Relaxed structures from a DFT study of interstitial N at the Si core of the Frank partial of vacancy type in SiC (P63mc)

They can include metastable forms and reference structures, such as a clean host or a free molecule. Learned potentials proposed many of the starting structures, and made any amorphous part.

The defect in the perfect supercell (C384NSi384, charge +1), relaxed in r2SCAN:
769
Lattice="15.992 -20.1532 0 15.992 20.1532 0 0 0 12.3107" pbc="T T T"
C 15.991 -18.269 0
C 17.768 -15.74 0
Si 15.991 -15.114 0.001
C 10.662 -13.225 0.002
C 15.992 -13.227 0.001
C 21.322 -13.227 -0.001
Si 14.215 -12.594 0.002
Si 19.546 -12.595 0
C 14.215 -10.7 0.001
C 19.545 -10.701 0
Si 10.662 -10.076 -0.001
Si 15.992 -10.076 0.001
Si 21.321 -10.079 0
C 15.992 -8.188 0.001
C 21.322 -8.189 0.002
Si 12.439 -7.557 0
Si 17.767 -7.558 0.002
Si 23.096 -7.56 0.001
C 12.439 -5.663 0
C 17.768 -5.663 0.003
C 23.098 -5.663 0.005
Si 26.652 -5.053 0.005
Si 15.99 -5.04 0.002
Si 21.318 -5.04 0.004
C 15.99 -3.151 0.002
C 21.319 -3.151 0.007
Si 14.214 -2.52 0
Si 19.54 -2.519 0.004
Si 24.872 -2.516 0.017
C 30.217 -0.672 0.005
C 14.214 -0.626 -0.001
C 19.542 -0.625 0.004
C 24.868 -0.622 0.01
Si 15.99 -0.002 0.001
Si 21.316 0.001 0.006
Si 26.629 0.032 0.003
C 15.991 1.886 0
C 21.32 1.888 0.005
C 26.646 1.906 0.003
Si 17.767 2.517 0.002
Si 23.094 2.523 0.006
Si 28.43 2.518 0.009
C 17.768 4.412 0
C 23.098 4.416 0.004
C 28.43 4.412 0.005
Si 21.321 5.038 0.002
Si 26.652 5.041 0.004
C 21.323 6.926 -0.001
Si 24.876 7.559 0.001
C 26.697 -3.148 0.053
C 13.585 16.633 1.102
Si 13.348 14.849 1.446
Si 15.1 -17.635 1.54
C 15.101 -15.741 1.54
Si 13.326 -15.111 1.541
Si 18.659 -15.112 1.537
C 13.326 -13.225 1.54
C 18.657 -13.225 1.538
Si 11.55 -12.593 1.54
Si 16.88 -12.594 1.539
C 11.55 -10.7 1.539
C 16.88 -10.7 1.539
C 22.21 -10.702 1.539
Si 7.997 -10.077 1.537
Si 13.327 -10.076 1.539
Si 18.657 -10.077 1.539
C 7.997 -8.188 1.535
C 13.327 -8.188 1.539
C 18.657 -8.189 1.54
C 23.986 -8.191 1.539
Si 9.774 -7.557 1.537
Si 15.103 -7.557 1.54
Si 20.432 -7.558 1.541
Si 25.761 -7.567 1.536
C 9.774 -5.663 1.537
C 15.103 -5.663 1.54
C 20.433 -5.663 1.543
C 25.763 -5.666 1.539
Si 7.999 -5.039 1.535
Si 13.327 -5.039 1.539
Si 18.654 -5.039 1.542
Si 23.98 -5.04 1.544
C 2.664 -3.15 1.531
C 7.998 -3.151 1.534
C 13.326 -3.151 1.538
C 18.654 -3.151 1.543
Si 6.224 -2.519 1.533
Si 11.55 -2.52 1.537
Si 16.877 -2.52 1.541
Si 22.198 -2.517 1.546
C 0.886 -0.616 1.542
C 6.22 -0.625 1.534
C 11.55 -0.626 1.536
C 16.878 -0.626 1.54
C 22.204 -0.623 1.546
Si 2.672 0.004 1.535
Si 7.998 -0.001 1.535
Si 13.326 -0.003 1.538
Si 18.653 -0.001 1.542
C 2.667 1.89 1.537
C 7.996 1.887 1.536
C 13.326 1.886 1.538
C 18.655 1.887 1.541
C 23.984 1.892 1.546
C 29.317 1.863 1.543
Si 4.446 2.521 1.536
Si 9.773 2.517 1.537
Si 15.102 2.516 1.539
Si 20.431 2.519 1.543
Si 25.757 2.532 1.547
C 4.443 4.415 1.537
C 9.772 4.412 1.537
C 15.103 4.411 1.537
C 20.433 4.413 1.541
C 25.762 4.421 1.543
Si 7.996 5.035 1.537
Si 13.326 5.032 1.536
Si 18.656 5.035 1.539
Si 23.985 5.043 1.542
C 7.995 6.924 1.538
C 13.326 6.921 1.535
C 18.658 6.924 1.536
C 23.987 6.929 1.54
Si 11.549 7.549 1.536
Si 16.882 7.549 1.535
Si 6.218 7.556 1.538
Si 22.21 7.558 1.538
C 11.549 9.446 1.535
C 16.882 9.445 1.532
C 22.211 9.452 1.535
Si 7.993 10.071 1.538
Si 13.327 10.058 1.532
Si 18.66 10.07 1.534
C 13.329 11.958 1.523
C 18.66 11.961 1.532
Si 15.133 12.539 1.523
Si 20.439 12.594 1.532
C 15.159 14.429 1.505
C 20.436 14.49 1.532
Si 18.663 15.112 1.527
Si 16.887 17.647 1.519
C 23.98 -3.148 1.554
C 27.475 -0.556 1.565
Si 23.975 0.006 1.551
Si 29.308 -0.046 1.562
Si 27.347 -2.403 1.657
N 29.05 -2.669 1.976
C 12.443 14.502 3.045
C 15.931 17.016 3.039
Si 16.014 -20.113 3.091
C 16.001 -18.242 3.081
Si 17.777 -17.62 3.077
C 17.772 -15.731 3.077
Si 15.993 -15.112 3.078
C 10.661 -13.224 3.08
C 15.992 -13.225 3.078
C 21.322 -13.227 3.077
Si 14.215 -12.593 3.079
Si 19.546 -12.595 3.078
C 8.885 -10.7 3.076
C 14.215 -10.7 3.078
C 19.545 -10.7 3.078
Si 10.662 -10.076 3.077
Si 15.992 -10.076 3.078
Si 21.321 -10.078 3.078
C 10.662 -8.188 3.076
C 15.992 -8.188 3.078
C 21.322 -8.189 3.079
Si 7.11 -7.558 3.074
Si 12.439 -7.557 3.077
Si 17.768 -7.558 3.079
Si 23.096 -7.559 3.079
C 7.108 -5.663 3.073
C 12.439 -5.663 3.077
C 17.768 -5.663 3.081
C 23.098 -5.663 3.082
Si 5.334 -5.039 3.071
Si 10.663 -5.039 3.075
Si 15.991 -5.039 3.079
Si 21.317 -5.039 3.083
Si 26.639 -5.035 3.075
C 5.331 -3.15 3.07
C 10.662 -3.151 3.075
C 15.991 -3.151 3.079
C 21.316 -3.15 3.086
C 26.571 -3.143 3.146
Si 3.558 -2.517 3.067
Si 8.887 -2.519 3.073
Si 14.214 -2.52 3.077
Si 19.538 -2.519 3.083
Si 24.813 -2.511 3.121
C 3.555 -0.624 3.073
C 8.885 -0.625 3.074
C 14.214 -0.626 3.077
C 19.541 -0.625 3.082
C 24.853 -0.616 3.099
C 30.23 -0.536 3.147
Si 5.335 0.001 3.073
Si 10.662 -0.002 3.075
Si 15.99 -0.002 3.079
Si 21.314 0.001 3.086
Si 26.617 0.044 3.115
C 5.331 1.889 3.075
C 10.661 1.886 3.076
C 15.991 1.886 3.078
C 21.32 1.889 3.083
C 26.642 1.914 3.096
Si 7.109 2.519 3.075
Si 12.438 2.516 3.076
Si 17.767 2.517 3.079
Si 23.094 2.524 3.086
Si 28.428 2.523 3.082
C 7.107 4.413 3.076
C 12.437 4.411 3.075
C 17.768 4.412 3.078
C 23.098 4.417 3.082
C 28.43 4.416 3.079
Si 5.331 5.038 3.076
Si 10.661 5.034 3.075
Si 15.991 5.033 3.076
Si 21.32 5.038 3.08
Si 26.651 5.043 3.083
C 10.66 6.923 3.075
C 15.992 6.922 3.074
C 21.322 6.927 3.077
Si 14.215 7.549 3.074
Si 8.883 7.554 3.076
Si 19.546 7.555 3.075
Si 24.876 7.56 3.079
C 14.216 9.446 3.071
C 8.883 9.45 3.076
C 19.547 9.45 3.073
Si 10.659 10.068 3.075
Si 15.996 10.059 3.074
Si 21.324 10.075 3.074
C 15.998 11.948 3.074
C 10.659 11.962 3.075
C 21.324 11.965 3.072
Si 12.432 12.579 3.074
Si 17.772 12.592 3.068
C 17.761 14.496 3.064
Si 15.982 15.108 3.062
Si 14.219 17.781 3.265
Si 15.105 -17.618 4.622
C 15.103 -15.731 4.619
Si 13.325 -15.11 4.62
Si 18.659 -15.111 4.617
C 13.326 -13.224 4.618
C 18.657 -13.224 4.617
Si 11.549 -12.592 4.618
Si 16.88 -12.594 4.617
C 11.55 -10.699 4.616
C 16.88 -10.7 4.617
C 22.211 -10.701 4.617
Si 7.997 -10.076 4.614
Si 13.327 -10.075 4.617
Si 18.656 -10.077 4.617
C 7.997 -8.188 4.612
C 13.327 -8.188 4.616
C 18.657 -8.188 4.618
C 23.987 -8.189 4.617
Si 9.775 -7.557 4.614
Si 15.103 -7.557 4.617
Si 20.432 -7.558 4.619
Si 25.761 -7.56 4.617
C 9.774 -5.663 4.614
C 15.104 -5.663 4.618
C 20.433 -5.663 4.621
C 25.764 -5.662 4.617
Si 7.999 -5.039 4.611
Si 13.327 -5.039 4.616
Si 18.654 -5.039 4.62
Si 23.978 -5.04 4.625
C 2.655 -3.15 4.598
C 7.998 -3.15 4.611
C 13.327 -3.151 4.616
C 18.654 -3.151 4.622
C 23.955 -3.151 4.649
Si 6.223 -2.519 4.608
Si 11.551 -2.52 4.614
Si 16.877 -2.52 4.619
Si 22.186 -2.517 4.635
C 0.894 -0.619 4.618
C 6.221 -0.624 4.611
C 11.55 -0.626 4.614
C 16.878 -0.626 4.618
C 22.198 -0.623 4.628
C 27.536 -0.606 4.632
Si 2.674 0.004 4.614
Si 7.999 -0.001 4.612
Si 13.326 -0.003 4.615
Si 18.652 -0.001 4.621
Si 23.969 0.009 4.635
C 2.667 1.891 4.615
C 7.996 1.887 4.614
C 13.326 1.886 4.615
C 18.655 1.887 4.619
C 23.982 1.895 4.628
C 29.311 1.918 4.635
Si 4.446 2.522 4.615
Si 9.773 2.517 4.614
Si 15.102 2.516 4.616
Si 20.43 2.52 4.621
Si 25.755 2.537 4.633
C 4.443 4.415 4.615
C 9.772 4.412 4.614
C 15.103 4.411 4.615
C 20.433 4.414 4.619
C 25.761 4.425 4.625
Si 7.996 5.036 4.614
Si 13.326 5.033 4.614
Si 18.656 5.035 4.617
Si 23.984 5.044 4.622
C 7.995 6.925 4.615
C 13.326 6.923 4.612
C 18.658 6.924 4.614
C 23.986 6.93 4.618
Si 6.218 7.557 4.616
Si 11.549 7.552 4.614
Si 16.882 7.55 4.614
Si 22.21 7.559 4.615
C 11.549 9.45 4.613
C 16.883 9.445 4.612
C 22.212 9.453 4.613
Si 7.994 10.073 4.616
Si 13.326 10.067 4.609
Si 18.659 10.073 4.61
C 13.327 11.962 4.606
C 18.658 11.965 4.607
Si 15.104 12.588 4.606
Si 20.437 12.595 4.609
C 15.101 14.491 4.599
C 20.433 14.491 4.607
Si 13.331 15.122 4.601
Si 18.657 15.113 4.604
Si 16.876 17.642 4.603
C 29.302 -3.136 4.677
Si 27.513 -2.501 4.659
Si 29.309 0.05 4.661
C 7.109 -5.663 6.149
Si 5.334 -5.039 6.146
C 5.331 -3.15 6.143
Si 3.557 -2.517 6.141
Si 8.889 -2.519 6.149
C 3.558 -0.624 6.15
C 14.216 9.448 6.146
C 19.547 9.451 6.149
Si 15.994 10.07 6.147
C 15.993 11.962 6.143
C 21.324 11.965 6.148
Si 12.436 12.592 6.144
Si 17.771 12.593 6.145
C 12.436 14.492 6.133
C 17.769 14.491 6.143
Si 15.995 15.114 6.141
C 15.99 17.007 6.142
Si 15.995 -20.144 6.16
C 15.992 -18.26 6.157
Si 17.772 -17.629 6.154
C 17.769 -15.736 6.155
Si 15.993 -15.109 6.158
C 10.66 -13.22 6.158
C 15.992 -13.224 6.157
C 21.322 -13.227 6.154
Si 14.215 -12.593 6.157
Si 19.546 -12.594 6.156
C 8.885 -10.699 6.153
C 14.215 -10.7 6.156
C 19.545 -10.7 6.156
Si 10.662 -10.075 6.155
Si 15.992 -10.076 6.156
Si 21.321 -10.078 6.156
C 10.662 -8.188 6.153
C 15.992 -8.188 6.156
C 21.321 -8.189 6.157
Si 7.11 -7.557 6.15
Si 12.439 -7.557 6.155
Si 17.768 -7.558 6.157
Si 23.096 -7.56 6.158
C 12.439 -5.663 6.154
C 17.768 -5.663 6.159
C 23.096 -5.665 6.162
Si 10.664 -5.039 6.152
Si 15.991 -5.039 6.157
Si 21.317 -5.04 6.162
Si 26.648 -5.039 6.157
C 10.663 -3.151 6.152
C 15.991 -3.151 6.158
C 21.31 -3.151 6.171
C 26.638 -3.148 6.183
Si 14.214 -2.52 6.155
Si 19.536 -2.519 6.164
Si 24.859 -2.515 6.177
C 8.886 -0.625 6.151
C 14.214 -0.626 6.155
C 19.54 -0.625 6.161
C 24.869 -0.621 6.168
C 30.206 -0.614 6.177
Si 5.336 0.001 6.15
Si 10.663 -0.002 6.152
Si 15.989 -0.002 6.156
Si 21.313 0.002 6.165
Si 26.642 0.011 6.175
C 5.332 1.888 6.153
C 10.661 1.886 6.153
C 15.991 1.886 6.156
C 21.318 1.89 6.162
C 26.648 1.897 6.168
Si 7.109 2.519 6.153
Si 12.438 2.516 6.154
Si 17.766 2.517 6.157
Si 23.092 2.525 6.165
Si 28.422 2.539 6.171
C 7.107 4.413 6.153
C 12.437 4.411 6.153
C 17.768 4.412 6.155
C 23.097 4.417 6.161
C 28.426 4.426 6.163
Si 5.331 5.038 6.154
Si 10.661 5.034 6.153
Si 15.991 5.033 6.154
Si 21.32 5.039 6.158
Si 26.649 5.048 6.163
C 10.66 6.924 6.152
C 15.992 6.922 6.152
C 21.322 6.927 6.154
Si 8.883 7.555 6.153
Si 14.215 7.551 6.15
Si 19.546 7.555 6.152
Si 24.875 7.561 6.156
C 8.884 9.451 6.154
Si 10.66 10.072 6.152
Si 21.325 10.075 6.151
C 10.661 11.963 6.152
Si 14.215 17.645 6.19
Si 15.103 -17.627 7.697
C 15.102 -15.736 7.696
Si 13.326 -15.108 7.7
Si 18.658 -15.113 7.694
C 13.326 -13.223 7.697
C 18.657 -13.226 7.694
Si 11.55 -12.591 7.697
Si 16.88 -12.594 7.696
C 11.55 -10.698 7.694
C 16.88 -10.7 7.695
C 22.21 -10.702 7.694
Si 7.997 -10.076 7.691
Si 13.327 -10.075 7.695
Si 18.656 -10.077 7.695
C 7.998 -8.188 7.689
C 13.327 -8.188 7.694
C 18.656 -8.189 7.696
C 23.987 -8.19 7.695
Si 9.775 -7.557 7.691
Si 15.103 -7.557 7.695
Si 20.432 -7.559 7.697
Si 25.761 -7.561 7.692
C 9.775 -5.663 7.691
C 15.103 -5.663 7.695
C 20.432 -5.664 7.7
C 25.763 -5.663 7.696
Si 8.001 -5.04 7.688
Si 13.327 -5.039 7.694
Si 18.654 -5.04 7.698
Si 23.983 -5.04 7.701
C 2.674 -3.151 7.679
C 8.001 -3.151 7.686
C 13.326 -3.151 7.694
C 18.653 -3.151 7.702
C 23.982 -3.15 7.713
C 29.312 -3.156 7.692
Si 6.228 -2.519 7.682
Si 11.55 -2.52 7.692
Si 16.876 -2.52 7.698
Si 22.203 -2.518 7.706
Si 27.534 -2.515 7.714
C 0.893 -0.623 7.691
C 6.223 -0.625 7.688
C 11.549 -0.626 7.692
C 16.877 -0.626 7.696
C 22.206 -0.624 7.703
C 27.54 -0.621 7.709
Si 2.672 0.003 7.689
Si 8 -0.001 7.69
Si 13.326 -0.003 7.693
Si 18.652 -0.001 7.699
Si 23.98 0.004 7.707
Si 29.315 0.011 7.71
C 2.667 1.89 7.692
C 7.997 1.887 7.691
C 13.326 1.886 7.693
C 18.654 1.887 7.697
C 23.984 1.891 7.704
C 29.316 1.895 7.704
Si 4.445 2.521 7.692
Si 9.774 2.517 7.692
Si 15.102 2.516 7.694
Si 20.429 2.52 7.699
Si 25.759 2.526 7.705
C 4.442 4.415 7.693
C 9.772 4.412 7.691
C 15.102 4.41 7.692
C 20.432 4.414 7.697
C 25.762 4.418 7.701
Si 7.996 5.036 7.692
Si 13.326 5.032 7.691
Si 18.656 5.035 7.694
Si 23.985 5.042 7.699
C 7.995 6.925 7.692
C 13.326 6.922 7.689
C 18.657 6.924 7.691
C 23.987 6.929 7.695
Si 6.218 7.557 7.693
Si 11.549 7.552 7.69
Si 16.881 7.552 7.689
Si 22.211 7.558 7.693
C 11.55 9.449 7.69
C 16.883 9.448 7.685
C 22.212 9.452 7.69
Si 7.994 10.073 7.693
Si 13.327 10.067 7.684
Si 18.66 10.072 7.686
C 13.328 11.959 7.679
C 18.66 11.963 7.683
Si 15.105 12.589 7.681
Si 20.439 12.594 7.686
C 15.104 14.488 7.677
C 20.438 14.489 7.685
Si 13.326 15.107 7.673
Si 18.665 15.113 7.68
Si 16.896 17.637 7.675
C 15.993 -18.264 9.233
Si 17.771 -17.631 9.231
C 17.769 -15.738 9.232
Si 15.992 -15.113 9.234
C 10.661 -13.223 9.235
C 15.992 -13.226 9.235
C 21.322 -13.227 9.232
Si 14.215 -12.593 9.236
Si 19.545 -12.595 9.233
C 8.885 -10.7 9.231
C 14.215 -10.7 9.234
C 19.545 -10.701 9.234
Si 10.662 -10.075 9.233
Si 15.992 -10.076 9.234
Si 21.321 -10.079 9.233
C 10.662 -8.188 9.231
C 15.992 -8.188 9.234
C 21.321 -8.189 9.235
Si 7.112 -7.559 9.228
Si 12.439 -7.557 9.232
Si 17.767 -7.558 9.235
Si 23.096 -7.56 9.234
C 7.114 -5.664 9.226
C 12.439 -5.663 9.232
C 17.767 -5.663 9.236
C 23.098 -5.664 9.239
Si 5.342 -5.041 9.222
Si 10.663 -5.039 9.23
Si 15.99 -5.04 9.235
Si 21.319 -5.04 9.239
Si 26.651 -5.043 9.234
C 5.347 -3.152 9.218
C 10.662 -3.151 9.23
C 15.989 -3.151 9.236
C 21.322 -3.151 9.245
Si 3.581 -2.518 9.21
Si 8.887 -2.52 9.228
Si 14.213 -2.52 9.233
Si 19.541 -2.52 9.24
Si 24.874 -2.518 9.248
C 3.561 -0.624 9.225
C 8.885 -0.625 9.229
C 14.213 -0.626 9.232
C 19.542 -0.625 9.237
C 24.874 -0.624 9.245
C 30.21 -0.626 9.239
Si 0.007 0.004 9.23
Si 5.338 0.001 9.227
Si 10.662 -0.002 9.23
Si 15.989 -0.002 9.234
Si 21.316 0 9.24
Si 26.648 0.005 9.246
C 5.332 1.889 9.23
C 10.661 1.886 9.231
C 15.99 1.886 9.233
C 21.319 1.888 9.238
C 26.651 1.891 9.243
Si 7.11 2.519 9.23
Si 12.438 2.516 9.231
Si 17.766 2.517 9.235
Si 23.094 2.522 9.24
Si 28.428 2.523 9.243
C 7.107 4.413 9.23
C 12.437 4.411 9.23
C 17.768 4.412 9.233
C 23.097 4.416 9.237
C 28.429 4.416 9.239
Si 5.331 5.038 9.231
Si 10.661 5.033 9.23
Si 15.991 5.032 9.231
Si 21.32 5.038 9.235
Si 26.652 5.044 9.238
C 10.66 6.922 9.229
C 15.993 6.92 9.228
C 21.323 6.926 9.232
Si 14.216 7.547 9.226
Si 8.883 7.553 9.231
Si 19.546 7.554 9.229
Si 24.876 7.56 9.234
C 8.883 9.449 9.232
C 14.219 9.441 9.22
C 19.548 9.449 9.225
Si 10.659 10.068 9.229
Si 15.995 10.066 9.222
Si 21.325 10.074 9.227
C 10.659 11.959 9.229
C 15.996 11.958 9.218
C 21.326 11.963 9.225
Si 12.436 12.578 9.214
Si 17.775 12.589 9.221
C 12.435 14.474 9.203
C 17.776 14.487 9.219
Si 16.003 15.109 9.21
C 16.006 17.001 9.209
Si 14.229 17.636 9.189
C 26.655 -3.151 9.259
C 2.708 -3.156 10.742
C 29.321 -3.177 10.696
C 13.333 11.938 10.746
Si 13.331 15.079 10.724
Si 16.95 17.635 10.719
Si 15.104 -17.632 10.773
C 15.103 -15.74 10.773
Si 13.326 -15.113 10.777
Si 18.658 -15.114 10.771
C 13.327 -13.226 10.774
C 18.657 -13.227 10.772
Si 11.55 -12.593 10.774
Si 16.88 -12.595 10.773
C 11.55 -10.7 10.772
C 16.88 -10.701 10.773
C 22.21 -10.702 10.771
Si 7.997 -10.077 10.77
Si 13.327 -10.076 10.773
Si 18.656 -10.077 10.773
C 7.997 -8.189 10.768
C 13.327 -8.188 10.772
C 18.657 -8.189 10.773
C 23.986 -8.19 10.772
Si 9.775 -7.557 10.77
Si 15.103 -7.557 10.773
Si 20.432 -7.559 10.774
Si 25.76 -7.565 10.768
C 9.775 -5.663 10.769
C 15.103 -5.663 10.773
C 20.433 -5.664 10.776
C 25.764 -5.662 10.776
Si 8 -5.04 10.767
Si 13.326 -5.039 10.772
Si 18.654 -5.04 10.775
Si 23.984 -5.042 10.777
C 7.999 -3.151 10.767
C 13.326 -3.151 10.771
C 18.654 -3.151 10.777
C 23.995 -3.152 10.789
Si 6.226 -2.52 10.764
Si 11.55 -2.52 10.77
Si 16.877 -2.52 10.774
Si 22.208 -2.518 10.783
Si 27.552 -2.509 10.789
C 0.899 -0.626 10.764
C 6.221 -0.625 10.767
C 11.549 -0.626 10.77
C 16.878 -0.626 10.773
C 22.207 -0.624 10.779
C 27.541 -0.619 10.792
Si 2.677 0.004 10.765
Si 7.999 -0.001 10.768
Si 13.326 -0.003 10.771
Si 18.653 -0.001 10.775
Si 23.978 0.003 10.779
Si 29.319 -0.001 10.78
C 2.668 1.89 10.769
C 7.996 1.887 10.769
C 13.326 1.886 10.771
C 18.655 1.887 10.774
C 23.984 1.89 10.779
C 29.32 1.883 10.781
Si 4.446 2.521 10.769
Si 9.774 2.517 10.769
Si 15.102 2.516 10.772
Si 20.43 2.519 10.776
Si 25.758 2.531 10.776
C 4.442 4.414 10.77
C 9.772 4.412 10.769
C 15.103 4.41 10.77
C 20.433 4.413 10.774
C 25.762 4.421 10.775
Si 7.996 5.035 10.769
Si 13.326 5.032 10.769
Si 18.656 5.035 10.772
Si 23.985 5.042 10.775
C 7.995 6.923 10.769
C 13.326 6.921 10.767
C 18.658 6.923 10.769
C 23.987 6.929 10.773
Si 11.548 7.548 10.767
Si 16.882 7.548 10.765
Si 6.218 7.556 10.771
Si 22.211 7.558 10.771
C 11.549 9.443 10.767
C 16.884 9.443 10.76
C 22.212 9.452 10.768
Si 7.993 10.071 10.77
Si 13.33 10.052 10.757
Si 18.662 10.068 10.763
C 18.664 11.957 10.758
Si 15.109 12.575 10.755
Si 20.443 12.591 10.762
C 15.111 14.477 10.751
C 20.447 14.486 10.76
Si 18.68 15.107 10.751
Si 14.385 17.618 12.086
C 12.413 14.406 12.229
C 16.106 16.979 12.244
Si 17.771 -17.632 12.309
C 8.885 -10.7 12.309
C 10.662 -8.188 12.309
Si 7.111 -7.558 12.307
C 7.111 -5.664 12.306
Si 5.337 -5.041 12.303
Si 10.663 -5.039 12.309
C 5.336 -3.152 12.304
C 10.662 -3.151 12.308
Si 3.565 -2.519 12.3
Si 8.887 -2.52 12.307
C 3.555 -0.625 12.306
C 8.885 -0.625 12.307
Si 0.011 0.002 12.309
Si 5.335 0 12.306
Si 10.662 -0.002 12.308
C 5.332 1.888 12.308
C 10.661 1.886 12.309
Si 7.109 2.518 12.308
Si 12.438 2.516 12.309
C 7.107 4.413 12.308
C 12.438 4.411 12.308
Si 5.331 5.038 12.309
Si 10.661 5.033 12.308
Si 15.991 5.032 12.309
C 10.66 6.922 12.308
C 15.993 6.921 12.306
Si 8.881 7.55 12.309
Si 14.215 7.547 12.306
Si 19.546 7.554 12.308
C 8.879 9.443 12.309
C 14.217 9.443 12.303
C 19.547 9.45 12.305
Si 10.653 10.055 12.306
Si 15.998 10.055 12.298
Si 21.324 10.074 12.306
C 10.648 11.941 12.306
C 16.004 11.943 12.289
C 21.325 11.963 12.305
Si 12.423 12.528 12.27
Si 17.784 12.581 12.296
C 17.795 14.475 12.29
Si 16.034 15.085 12.272
